LAK on r2SCAN geometries gives an O atom (neighbours Zn at 1.92 Å (which has 3 O), In at 2.12 Å (5 O), In at 2.22 Å (5 O), In at 2.33 Å (6 O); 2.38 Å from the defect) at an O vacancy holding two H (charge +1; as two H on metals; the missing O was bonded to 2 In and 2 Zn; nearest metals In at 2.0 Å, In at 2.2 Å, Zn at 2.2 Å, Zn at 2.3 Å and Ga at 3.4 Å) in low-density amorphous InGaZnO4 (5.24 g/cm³) (remark: a learned potential made the glass; this form is never the stable one in HSE06) a net s spin on the atom (in its PAW sphere) of 0.005 electrons and a net p spin on the atom (in its PAW sphere) of 0.124 electrons.